Relaxed structures from a DFT study of O on As's site at the Ga core of the perfect 60° dislocation in GaAs (F-43m)

They can include metastable forms and reference structures, such as a clean host or a free molecule. Learned potentials proposed many of the starting structures, and made any amorphous part.

The defect in the dipole's cell (As287Ga288O, charge +1), relaxed in r2SCAN:
576
Lattice="18.9511 -19.7375 -0.8986 22.6495 19.7375 0.508 0 0 16.0337" pbc="T T T"
As 24.844 -0.429 -0.224
As 23.021 -3.708 0.013
Ga 18.339 -2.883 -0.003
Ga 25.327 -2.87 0.015
Ga 23.182 -6.173 0.139
As 16.104 -3.758 0.084
As 20.63 -16.863 0.202
Ga 16.011 -16.031 0.208
Ga 23.017 -16.028 0.203
As 23.185 -13.561 0.232
Ga 25.552 -12.767 0.249
As 25.606 -10.274 0.228
Ga 20.923 -9.456 0.217
As 20.874 -6.995 0.16
As 27.961 -6.914 0.204
Ga 16.27 -6.198 0.219
As 30.342 -3.417 0.187
As 16.248 -13.589 0.316
Ga 18.564 -12.746 0.254
As 18.614 -10.291 0.262
Ga 27.953 -9.438 0.268
Ga 30.304 -5.986 0.27
Ga 14.072 -9.484 0.378
As 14.014 -7.063 0.386
Ga 11.647 -3.019 0.416
Ga 32.864 -2.644 0.436
As 11.141 -0.644 0.389
As 11.788 -10.296 0.505
Ga 9.477 -6.37 0.621
As 7.165 -7.053 0.725
As 9.473 -3.99 0.745
As 40.431 -0.44 0.654
As 33.519 -0.156 0.658
Ga 35.937 0.445 0.69
As 36.288 2.881 0.752
Ga 5.173 -2.86 0.875
Ga 1.201 0.437 1.041
Ga 34.477 7.038 0.951
As 5.714 -0.444 1.07
Ga 8.142 0.326 1.067
As 8.821 2.742 1.136
As 32.13 6.443 1.075
As 29.852 3.069 1.151
As 11.314 6.002 1.249
Ga 29.812 10.278 1.164
Ga 11.358 3.449 1.264
Ga 13.651 6.923 1.326
Ga 27.545 7.094 1.261
As 13.656 9.448 1.274
As 27.518 9.507 1.266
Ga 15.998 10.278 1.347
As 16.062 12.773 1.347
Ga 25.331 13.59 1.341
Ga 25.446 3.749 1.419
As 18.404 6.154 1.409
As 25.308 6.191 1.363
Ga 20.708 6.984 1.407
As 20.668 9.445 1.377
Ga 22.971 10.283 1.355
As 23.028 12.738 1.38
Ga 18.426 13.559 1.392
As 18.625 16.022 1.449
As 25.505 16.04 1.417
As 14.45 -0.546 1.544
As 16.255 2.833 1.463
As 23.216 2.86 1.509
Ga 18.556 3.687 1.494
Ga 31.904 4.157 1.473
Ga 21.001 16.861 1.46
Ga 16.679 0.384 1.667
Ga 23.628 0.421 1.736
As 21.372 -0.441 1.751
As 28.27 -0.36 1.795
As 19.524 -3.717 2.024
Ga 21.799 -2.882 1.987
As 26.607 -3.658 2.065
Ga 14.936 -2.932 2.071
Ga 28.951 -2.777 2.127
Ga 30.267 0.877 2.121
As 17.124 -16.875 2.206
Ga 19.488 -16.024 2.193
Ga 22.03 -12.738 2.233
As 22.088 -10.272 2.224
Ga 24.42 -9.456 2.221
As 17.423 -7.014 2.225
As 24.389 -6.979 2.159
Ga 19.702 -6.172 2.157
Ga 26.716 -6.14 2.185
As 19.693 -13.568 2.251
Ga 15.186 -12.723 2.344
As 29.118 -10.316 2.291
Ga 17.485 -9.458 2.273
As 31.476 -6.876 2.303
As 15.199 -10.292 2.371
Ga 12.875 -6.266 2.409
Ga 33.844 -6.079 2.426
As 12.753 -3.854 2.399
Ga 10.647 -9.523 2.538
As 33.999 -3.567 2.46
As 10.618 -7.126 2.595
Ga 36.453 -2.854 2.553
As 36.985 -0.431 2.676
Ga 39.358 0.421 2.664
Ga 6.075 -6.21 2.756
Ga 8.464 -3.098 2.792
Ga 32.584 0.732 2.775
As 6.161 -3.78 2.854
Ga 35.466 3.816 2.85
As 2.274 -0.417 3.04
As 35.538 6.225 2.951
As 9.055 -0.731 3.095
Ga 4.654 0.43 3.073
As 5.198 2.859 3.102
As 33.19 3.073 3.093
Ga 7.65 3.618 3.135
Ga 30.968 7.152 3.146
Ga 28.726 3.908 3.213
As 7.757 6.111 3.158
As 28.705 6.314 3.242
Ga 10.138 6.889 3.231
As 30.962 9.542 3.16
As 12.67 2.703 3.308
Ga 12.487 10.323 3.256
Ga 26.389 10.313 3.289
As 26.425 12.745 3.331
Ga 13.149 0.232 3.426
As 26.577 2.904 3.44
Ga 14.991 3.635 3.425
As 14.879 6.123 3.355
As 21.881 6.16 3.418
Ga 17.205 6.969 3.4
Ga 24.155 7.011 3.372
As 17.178 9.449 3.359
As 24.111 9.458 3.353
Ga 19.508 10.265 3.381
As 19.572 12.731 3.394
Ga 21.902 13.564 3.394
Ga 24.436 16.888 3.437
As 19.769 2.858 3.525
Ga 22.042 3.705 3.5
As 22.1 16.021 3.454
As 17.905 -0.446 3.72
Ga 20.164 0.411 3.715
Ga 27.036 0.49 3.749
As 24.819 -0.439 3.789
As 23.017 -3.711 4.021
Ga 18.341 -2.88 4.006
Ga 25.322 -2.876 4.027
Ga 23.182 -6.175 4.149
As 16.104 -3.754 4.093
As 20.614 -16.857 4.192
Ga 23.006 -16.028 4.2
As 23.181 -13.561 4.237
As 25.603 -10.278 4.236
Ga 20.929 -9.454 4.227
As 20.875 -6.993 4.169
As 27.957 -6.923 4.214
Ga 16.272 -6.193 4.23
As 30.336 -3.435 4.199
Ga 16.118 -16.035 4.262
As 16.274 -13.582 4.33
Ga 25.548 -12.77 4.255
Ga 18.58 -12.74 4.268
As 18.623 -10.285 4.271
Ga 27.95 -9.444 4.277
Ga 30.297 -5.996 4.28
Ga 14.075 -9.476 4.393
As 14.015 -7.056 4.397
Ga 11.648 -3.019 4.425
As 11.142 -0.645 4.397
As 11.788 -10.282 4.523
Ga 32.871 -2.736 4.491
Ga 9.479 -6.372 4.629
As 7.164 -7.045 4.74
As 40.432 -0.434 4.658
As 33.512 -0.317 4.732
Ga 35.925 0.44 4.689
As 9.475 -3.991 4.753
As 36.455 2.866 4.824
Ga 5.175 -2.864 4.887
Ga 1.201 0.442 5.047
Ga 34.445 7.056 4.982
As 5.714 -0.447 5.08
Ga 8.14 0.326 5.076
As 8.818 2.741 5.145
Ga 32.109 3.993 5.115
As 32.129 6.375 5.101
As 29.891 3.106 5.179
Ga 29.807 10.291 5.195
Ga 11.357 3.449 5.272
As 11.313 6.002 5.257
Ga 13.65 6.924 5.334
Ga 27.551 7.081 5.271
As 13.655 9.449 5.28
As 27.52 9.498 5.275
Ga 15.995 10.288 5.346
As 16.055 12.786 5.34
Ga 25.437 3.747 5.445
As 18.405 6.156 5.419
As 25.308 6.189 5.374
Ga 20.711 6.983 5.418
As 20.669 9.445 5.386
Ga 22.973 10.282 5.366
As 23.029 12.738 5.389
Ga 18.421 13.561 5.397
Ga 25.332 13.591 5.352
As 25.505 16.041 5.427
As 16.259 2.835 5.474
As 23.208 2.857 5.524
Ga 18.561 3.688 5.507
As 18.619 16.025 5.451
Ga 20.997 16.866 5.464
As 14.452 -0.544 5.554
Ga 16.681 0.386 5.678
As 21.365 -0.443 5.764
As 28.272 -0.363 5.798
Ga 23.619 0.418 5.752
As 19.523 -3.718 6.033
Ga 21.798 -2.884 5.997
As 26.605 -3.661 6.074
Ga 14.937 -2.929 6.08
Ga 28.948 -2.78 6.135
Ga 30.266 0.893 6.092
As 17.2 -16.885 6.249
Ga 19.534 -16.022 6.219
Ga 22.038 -12.735 6.244
As 22.092 -10.27 6.234
Ga 24.423 -9.456 6.231
As 17.424 -7.013 6.234
As 24.389 -6.98 6.169
Ga 19.702 -6.172 6.166
Ga 26.716 -6.142 6.194
As 19.708 -13.565 6.264
Ga 15.186 -12.726 6.349
As 29.115 -10.321 6.3
Ga 17.488 -9.458 6.281
As 31.474 -6.888 6.313
As 15.203 -10.294 6.381
Ga 12.875 -6.262 6.42
As 12.754 -3.851 6.409
Ga 33.851 -6.122 6.452
As 34.014 -3.637 6.497
Ga 10.642 -9.516 6.552
As 10.618 -7.121 6.608
Ga 36.453 -2.866 6.564
As 36.981 -0.437 6.677
Ga 39.363 0.419 6.673
Ga 6.079 -6.217 6.777
Ga 8.465 -3.099 6.8
Ga 32.576 0.727 6.784
As 6.163 -3.785 6.868
Ga 35.466 3.794 6.852
As 2.272 -0.413 7.047
As 33.181 3.077 7.037
As 35.543 6.213 6.953
As 9.054 -0.732 7.103
Ga 4.651 0.434 7.079
As 5.186 2.863 7.106
Ga 7.642 3.618 7.141
Ga 30.988 7.129 7.13
Ga 28.75 3.908 7.207
As 7.753 6.11 7.167
Ga 10.134 6.886 7.24
As 30.966 9.525 7.171
As 12.669 2.704 7.315
As 28.716 6.314 7.251
Ga 12.484 10.317 7.265
Ga 26.393 10.31 7.297
As 26.427 12.742 7.34
Ga 13.148 0.232 7.434
Ga 14.99 3.636 7.432
As 14.877 6.124 7.362
As 21.885 6.16 7.43
Ga 17.202 6.975 7.405
Ga 24.161 7.008 7.386
As 17.173 9.457 7.363
As 24.114 9.456 7.364
Ga 19.505 10.267 7.387
As 19.569 12.732 7.399
Ga 21.898 13.567 7.399
Ga 24.432 16.892 7.444
As 19.776 2.86 7.54
As 26.595 2.91 7.451
Ga 22.051 3.705 7.52
As 22.095 16.025 7.46
As 17.907 -0.445 7.732
Ga 20.167 0.412 7.73
As 24.826 -0.437 7.799
Ga 27.043 0.494 7.752
As 23.018 -3.711 8.031
Ga 18.342 -2.88 8.016
Ga 25.323 -2.875 8.036
As 16.105 -3.754 8.103
As 20.63 -16.859 8.223
Ga 23.015 -16.028 8.221
As 25.604 -10.278 8.246
Ga 20.93 -9.453 8.236
As 20.876 -6.993 8.178
As 27.957 -6.924 8.223
Ga 16.273 -6.193 8.239
Ga 23.182 -6.174 8.157
As 30.337 -3.44 8.206
Ga 16.132 -16.035 8.269
As 16.278 -13.582 8.336
As 23.183 -13.561 8.25
Ga 25.549 -12.769 8.267
Ga 18.582 -12.739 8.277
As 18.625 -10.285 8.28
Ga 27.95 -9.445 8.286
Ga 30.298 -5.998 8.287
Ga 14.074 -9.477 8.4
As 14.016 -7.057 8.405
Ga 11.647 -3.019 8.435
As 11.141 -0.644 8.407
As 11.791 -10.289 8.528
Ga 32.874 -2.75 8.497
Ga 9.477 -6.37 8.64
As 40.432 -0.438 8.67
As 33.521 -0.335 8.726
Ga 35.928 0.436 8.692
As 7.17 -7.068 8.758
As 9.473 -3.99 8.763
As 36.476 2.86 8.821
Ga 5.172 -2.858 8.892
Ga 34.452 7.045 8.981
As 5.712 -0.442 9.086
Ga 8.139 0.327 9.084
Ga 1.202 0.442 9.058
Ga 32.13 3.979 9.056
As 32.138 6.36 9.099
As 8.815 2.742 9.151
As 29.905 3.108 9.184
Ga 29.825 10.258 9.215
Ga 11.355 3.449 9.28
As 11.312 6.001 9.265
Ga 13.648 6.922 9.343
Ga 27.563 7.084 9.272
As 13.654 9.446 9.29
As 27.525 9.499 9.285
As 18.402 6.158 9.425
As 25.321 6.187 9.386
Ga 20.708 6.985 9.425
As 20.666 9.446 9.393
Ga 15.997 10.277 9.363
Ga 22.97 10.285 9.371
As 23.025 12.74 9.395
As 16.059 12.769 9.366
Ga 18.422 13.555 9.407
Ga 25.329 13.592 9.358
As 25.503 16.043 9.433
As 16.255 2.834 9.481
As 23.235 2.862 9.543
Ga 18.556 3.69 9.513
Ga 25.474 3.743 9.466
As 18.621 16.018 9.463
Ga 20.997 16.863 9.476
As 14.45 -0.546 9.562
Ga 16.678 0.385 9.686
As 21.38 -0.438 9.777
As 28.286 -0.36 9.802
Ga 23.639 0.422 9.768
As 19.526 -3.716 10.042
Ga 21.801 -2.881 10.006
As 26.608 -3.659 10.082
Ga 14.936 -2.932 10.089
Ga 28.951 -2.776 10.14
Ga 30.289 0.889 10.077
Ga 19.519 -16.024 10.239
As 22.09 -10.271 10.244
Ga 24.421 -9.456 10.24
As 17.424 -7.014 10.243
As 24.389 -6.979 10.178
Ga 19.703 -6.171 10.175
Ga 26.716 -6.14 10.202
As 17.174 -16.885 10.277
As 19.7 -13.567 10.277
Ga 22.034 -12.737 10.256
As 29.116 -10.319 10.31
Ga 17.487 -9.46 10.288
As 31.475 -6.886 10.323
Ga 15.182 -12.73 10.352
As 15.202 -10.297 10.387
Ga 12.874 -6.267 10.428
As 12.753 -3.854 10.417
Ga 33.849 -6.113 10.469
As 34.009 -3.622 10.52
Ga 10.642 -9.522 10.553
As 10.616 -7.126 10.615
Ga 36.453 -2.871 10.573
As 36.987 -0.447 10.678
Ga 39.361 0.417 10.683
Ga 6.075 -6.209 10.774
Ga 8.463 -3.097 10.809
Ga 32.599 0.71 10.767
Ga 35.481 3.78 10.836
As 6.16 -3.779 10.871
As 33.201 3.059 10.99
As 35.543 6.204 10.958
As 9.054 -0.731 11.111
As 2.273 -0.415 11.057
Ga 4.652 0.433 11.089
As 5.196 2.862 11.121
Ga 7.648 3.618 11.152
Ga 28.815 3.926 11.22
As 7.756 6.11 11.177
Ga 10.136 6.887 11.249
Ga 31.025 7.054 11.161
As 30.985 9.468 11.195
As 12.667 2.703 11.323
As 28.725 6.323 11.26
Ga 12.485 10.318 11.274
Ga 26.389 10.312 11.301
As 26.425 12.745 11.346
Ga 13.146 0.232 11.442
Ga 14.988 3.636 11.44
As 14.876 6.123 11.371
As 21.882 6.161 11.434
Ga 17.203 6.97 11.416
Ga 24.157 7.011 11.386
As 17.175 9.449 11.377
As 24.11 9.459 11.368
Ga 19.505 10.266 11.397
As 19.569 12.731 11.41
Ga 21.899 13.565 11.409
As 19.771 2.859 11.543
As 26.654 2.92 11.479
Ga 22.045 3.705 11.52
As 22.098 16.022 11.47
Ga 24.434 16.89 11.453
As 17.904 -0.447 11.738
Ga 20.164 0.411 11.734
As 24.861 -0.424 11.816
Ga 27.091 0.503 11.775
As 23.024 -3.706 12.039
Ga 18.34 -2.882 12.024
Ga 25.33 -2.867 12.043
As 16.104 -3.756 12.111
As 20.63 -16.861 12.233
Ga 23.016 -16.028 12.23
Ga 20.926 -9.454 12.246
As 20.876 -6.993 12.187
As 27.959 -6.919 12.231
Ga 16.271 -6.196 12.247
Ga 23.184 -6.171 12.166
As 30.339 -3.432 12.216
Ga 16.089 -16.037 12.3
As 16.26 -13.59 12.346
As 23.185 -13.561 12.259
Ga 25.551 -12.768 12.275
Ga 18.571 -12.744 12.289
As 18.618 -10.29 12.289
As 25.605 -10.276 12.255
Ga 27.952 -9.441 12.295
Ga 30.3 -5.992 12.295
Ga 14.076 -9.48 12.407
As 14.016 -7.061 12.414
Ga 11.647 -3.019 12.442
As 11.14 -0.644 12.415
As 11.79 -10.281 12.533
Ga 32.868 -2.722 12.524
Ga 9.477 -6.371 12.645
As 40.432 -0.44 12.679
Ga 35.928 0.424 12.683
As 7.165 -7.054 12.753
As 9.473 -3.99 12.77
As 33.517 -0.281 12.757
As 36.414 2.847 12.843
Ga 5.172 -2.859 12.9
Ga 34.457 7.062 12.983
As 5.713 -0.443 13.095
Ga 8.14 0.327 13.092
Ga 1.202 0.439 13.068
Ga 32.318 3.835 13.134
As 32.191 6.256 13.147
As 8.819 2.742 13.162
As 29.998 3.172 13.223
Ga 29.817 10.278 13.194
Ga 11.357 3.448 13.289
As 11.313 6.001 13.274
Ga 27.551 7.088 13.27
As 13.655 9.447 13.299
As 27.521 9.503 13.289
As 18.403 6.155 13.434
As 25.311 6.19 13.387
Ga 13.649 6.923 13.352
Ga 20.708 6.985 13.432
As 20.667 9.446 13.402
Ga 15.998 10.277 13.373
Ga 22.969 10.284 13.379
As 23.027 12.739 13.404
As 16.06 12.77 13.377
Ga 18.424 13.557 13.418
Ga 25.33 13.591 13.366
As 25.504 16.041 13.442
As 16.254 2.834 13.488
As 23.221 2.858 13.539
Ga 18.555 3.688 13.519
Ga 25.453 3.746 13.45
As 18.624 16.021 13.473
Ga 20.999 16.862 13.484
As 14.449 -0.546 13.57
Ga 16.678 0.384 13.693
As 21.372 -0.443 13.779
As 28.368 -0.326 13.836
Ga 23.629 0.419 13.765
As 19.521 -3.725 14.049
Ga 21.797 -2.886 14.012
As 26.618 -3.642 14.089
Ga 14.936 -2.931 14.097
Ga 30.344 0.984 14.147
Ga 19.517 -16.024 14.245
Ga 24.424 -9.451 14.248
As 24.394 -6.972 14.185
Ga 19.693 -6.183 14.183
Ga 26.722 -6.128 14.21
Ga 28.965 -2.761 14.155
As 17.171 -16.89 14.278
As 19.701 -13.567 14.283
Ga 22.036 -12.735 14.263
As 22.092 -10.269 14.251
As 29.117 -10.318 14.318
Ga 17.462 -9.487 14.297
As 17.413 -7.034 14.25
As 31.476 -6.882 14.331
Ga 15.124 -12.794 14.36
As 15.17 -10.343 14.394
Ga 12.874 -6.265 14.435
As 12.752 -3.853 14.425
Ga 33.849 -6.111 14.476
As 34.02 -3.615 14.52
O 33.33 2.929 14.528
Ga 10.645 -9.519 14.56
As 10.616 -7.123 14.623
Ga 36.462 -2.858 14.584
As 36.976 -0.43 14.696
Ga 39.355 0.41 14.691
Ga 32.71 1.051 14.727
Ga 6.075 -6.21 14.78
Ga 8.463 -3.098 14.816
Ga 35.142 3.642 14.773
As 6.161 -3.78 14.879
As 35.455 6.098 14.951
As 9.054 -0.731 15.119
As 2.274 -0.418 15.065
Ga 4.653 0.433 15.098
As 5.198 2.861 15.129
Ga 30.981 7.11 15.093
Ga 7.65 3.618 15.161
Ga 28.761 3.95 15.187
As 7.757 6.111 15.185
As 30.973 9.509 15.172
As 12.669 2.703 15.332
As 28.703 6.341 15.27
Ga 10.137 6.888 15.258
Ga 12.486 10.32 15.282
Ga 26.388 10.312 15.308
Ga 14.989 3.635 15.449
As 14.878 6.123 15.38
As 21.881 6.16 15.442
Ga 17.203 6.97 15.424
Ga 24.155 7.012 15.393
As 17.176 9.45 15.386
As 24.11 9.459 15.376
Ga 19.506 10.265 15.406
As 19.572 12.731 15.419
As 26.425 12.744 15.354
Ga 21.901 13.564 15.418
Ga 13.147 0.232 15.451
As 19.769 2.857 15.549
As 26.617 2.919 15.459
Ga 22.042 3.705 15.523
As 22.099 16.021 15.479
Ga 24.435 16.888 15.462
As 17.904 -0.448 15.745
Ga 20.163 0.41 15.74
Ga 27.066 0.502 15.759
